DFT results

Crystal	Symmetry	Theory	Result
Al<sub>2</sub>NiRh	Cm	r2SCAN	density ρ 6.962 g cm⁻³; ⟨d<sub>NN</sub>⟩ 2.497 angstrom; a 8.981 angstrom; length of lattice vector b 2.858 angstrom; c-axis length 4.184 angstrom; conventional-cell β 106.7 °
ordered LuGaPSb<sub>0.5</sub>As<sub>0.5</sub>	P2	r2SCAN	density ρ 6.670 g cm⁻³; ⟨d<sub>NN</sub>⟩ 2.496 angstrom; a 4.304 angstrom; length of lattice vector b 6.536 angstrom; c-axis length 6.620 angstrom; conventional-cell β 90.89 °
Li3GaI4	I4/mmm	r2SCAN	density ρ 4.162 g cm⁻³; ⟨d<sub>NN</sub>⟩ 3.008 angstrom; a 6.245 angstrom; c-axis length 12.24 angstrom; mean nearest-neighbour (NN) distance of lithium for a coordination number of 6 3.086 angstrom
WHfAg<sub>2</sub>O<sub>6</sub>	R-3	r2SCAN	density ρ 9.139 g cm⁻³; ⟨d<sub>NN</sub>⟩ 2.037 angstrom; a 5.535 angstrom; c-axis length 13.85 angstrom; mean bond length between the Ag site and its 3 nearest neighbours 2.411 angstrom
Zn<sub>4</sub>Ca	I4/mmm	r2SCAN	density ρ 5.420 g cm⁻³; ⟨d<sub>NN</sub>⟩ 2.641 angstrom; a 4.118 angstrom; c-axis length 10.90 angstrom; Zn-site bond distance averaged over the first neighbor shell 2.532 angstrom
GaCo<sub>2</sub>Sr<sub>2</sub>Ge	P4mm	PBEsol	density ρ 5.504 g cm⁻³; ⟨d<sub>NN</sub>⟩ 2.611 angstrom; a 4.092 angstrom; c-axis length 7.845 angstrom; mean bond length between the Co site and its 4 nearest neighbours 2.356 angstrom
SnPb3C2Ge2	Pmm2	PBEsol	density ρ 7.903 g cm⁻³; ⟨d<sub>NN</sub>⟩ 2.405 angstrom; a 3.841 angstrom; length of lattice vector b 4.124 angstrom; c-axis length 12.07 angstrom; mean bond length between the Pb site and its 2 nearest neighbours 2.374 angstrom
ScB<sub>4</sub>N<sub>5</sub>	I-4m2	r2SCAN	density ρ 3.649 g cm⁻³; ⟨d<sub>NN</sub>⟩ 1.639 angstrom; a 2.679 angstrom; c-axis length 20.06 angstrom; mean bond length between the Sc site and its 4 nearest neighbours 2.007 angstrom
Mg<sub>3</sub>Ba	P6<sub>3</sub>/mmc	r2SCAN	density ρ 2.552 g cm⁻³; ⟨d<sub>NN</sub>⟩ 3.304 angstrom; a 7.722 angstrom; c-axis length 5.298 angstrom; mean bond length between the Ba site and its 12 nearest neighbours 3.809 angstrom
Hg2CuSbS4	I-42m	r2SCAN	density ρ 6.011 g cm⁻³; ⟨d<sub>NN</sub>⟩ 2.409 angstrom; a 5.878 angstrom; c-axis length 11.43 angstrom; mean bond length between the Hg site and its 4 nearest neighbours 2.580 angstrom
Mo<sub>4</sub>W<sub>3</sub>Ta	Pmmm	r2SCAN	density ρ 14.51 g cm⁻³; ⟨d<sub>NN</sub>⟩ 2.732 angstrom; a 3.173 angstrom; length of lattice vector b 4.488 angstrom; c-axis length 8.973 angstrom; W-site bond distance averaged over the first neighbor shell 2.886 angstrom
ordered Ge<sub>0.5</sub>Si<sub>0.5</sub>	Iba2	r2SCAN	density ρ 4.268 g cm⁻³; ⟨d<sub>NN</sub>⟩ 2.368 angstrom; a 6.789 angstrom; length of lattice vector b 6.796 angstrom; c-axis length 6.794 angstrom; Si-site bond distance averaged over the first neighbor shell 2.368 angstrom